1. BiMg2O2(PO4) (Pnma, no. 62), interstitial oxygen: HSE06 (remark: further charges may be stable) trap level E_t − E_v (+1/0) 1.06 eV, trap depth E_c − E_t (+1/0) 4.02 eV, trap level E_t − E_v (0/−2) 2.74 eV, trap depth E_c − E_t (0/−2) 2.35 eV
2. Si2Se3S (Cm), F on S's site: r2SCAN+rVV10 with HSE06 band edges trap level E_t − E_v (+1/0) 1.01 eV, trap depth E_c − E_t (+1/0) 1.88 eV, trap level E_t − E_v (0/−1) 1.97 eV, trap depth E_c − E_t (0/−1) 0.92 eV
3. ScHf3S6(131) surface (C2/m, no. 12), terminated by ScHf3S6 over ScHf3S6: r²SCAN E_vac − E_F 3.7 eV
4. spinel Mg2SiO4, nitrogen at the oxygen position: HSE06 trap level E_t − E_v (+1/0) 1.88 eV, trap depth E_c − E_t (+1/0) 5.10 eV, trap level E_t − E_v (0/−1) 3.36 eV, trap depth E_c − E_t (0/−1) 3.62 eV